Computed values

* Ca2PtO4 (P-62m): r2SCAN meta-GGA E_f -2.18 eV atom⁻¹
* Al6GaAuLa8O24 (P-1, #2): r2SCANh E_f -3.29 eV atom⁻¹
* Zn2TiO4 (R-3): HSEsol E_f -2.29 eV atom⁻¹ [measured: Zn2TiO4 (Fd-3m): formation enthalpy -393.1 kcal/mol (298 K)]
* Nb3Se8Cl4 (P-1, #2): r2SCAN+rVV10 E_f -0.97 eV atom⁻¹
* Zn8Sc6Ti6N9 (P-3): r2SCAN meta-GGA E_f -1.33 eV atom⁻¹
* Hf5Mg3O13 (P-1, #2): r2SCAN meta-GGA E_f -3.49 eV atom⁻¹
* lead pyrotantalate (Pb2Ta2O7) (Ima2, #46): r2SCAN+rVV10 E_f -2.54 eV atom⁻¹
* Ga24Au9La4 (C2/m, #12): DFT (PBEsol) E_f -0.43 eV atom⁻¹
* Al2CuCo (Fm-3m, #225): r2SCAN meta-GGA E_f -0.34 eV atom⁻¹
* Ni3Lu4Si3I (Pmm2, #25): r2SCAN meta-GGA E_f -0.78 eV atom⁻¹
* silicon monophosphide (SiP) (P4/m, #83): r2SCAN meta-GGA E_f -0.16 eV atom⁻¹ [measured: SiP (Cmc21): formation enthalpy -15 kcal/mol]
* melilite-type dibarium magnesium disilicate: HSE06 hybrid DFT E_f -3.08 eV atom⁻¹
* Mo3MgB8 (C2/m, #12): r2SCAN meta-GGA E_f -0.34 eV atom⁻¹
* HfNb4Si2Sb (I4/mcm): r2SCAN meta-GGA E_f -0.65 eV atom⁻¹
* Al2Ta3Ti5B8C2 (P63/mmc, #194): r2SCAN meta-GGA E_f -0.91 eV atom⁻¹
* CdHfO3 (R-3): HSE06+D3 E_f -2.62 eV atom⁻¹
* β-elemental tantalum (P42/mnm, #136): r2SCAN meta-GGA E_f -0.01 eV atom⁻¹
* MnAg3In2 (Pm): r2SCAN meta-GGA E_f -0.02 eV atom⁻¹
* Zn15Cd (P-6m2, #187): r2SCAN+rVV10 E_f 0.03 eV atom⁻¹
* strontium sulphate (SrSO4) (Cmcm, #63): r2SCAN meta-GGA E_f -2.42 eV atom⁻¹ [measured: SrSO4 (Pnma): formation enthalpy -1453.1 kJ/mol, or -2.5101 eV/atom (298 K)]
* Nb7SeS (C2/m, #12): r2SCAN meta-GGA E_f -0.46 eV atom⁻¹
* ZnPt2 (P-3m1, #164): r2SCAN meta-GGA E_f -0.40 eV atom⁻¹
* Pt7Tc2 (C2/m, #12): r2SCAN meta-GGA E_f -0.13 eV atom⁻¹
* CdY4AgNa3F18 (P3, #143): r2SCAN meta-GGA E_f -3.71 eV atom⁻¹
* ThRu2B2 (Fddd): r2SCAN meta-GGA E_f -0.64 eV atom⁻¹
* Zn15Mg16BaTe32 (P-42m, #111): HSEsol E_f -0.80 eV atom⁻¹
* Cu2Se (Pnma), no spin: r2SCAN meta-GGA E_f -0.10 eV atom⁻¹ [measured: Cu2Se (α): formation enthalpy -59.3 kJ/mol (298.15 K, direct synthesis calorimetry)]
* NbTlF8 (P-1, #2): r2SCAN+rVV10 E_f -2.79 eV atom⁻¹
* barium metaborate (BaB2O4) (I422, #97): r2SCAN meta-GGA E_f -2.63 eV atom⁻¹
* pyrite-type zinc disulfide: r2SCAN meta-GGA E_f -0.51 eV atom⁻¹
* Ta2TiSi6 (C222, #21): r2SCAN meta-GGA E_f -0.49 eV atom⁻¹
* Cu3VSe2S2 (Cmm2): r2SCANh E_f -0.69 eV atom⁻¹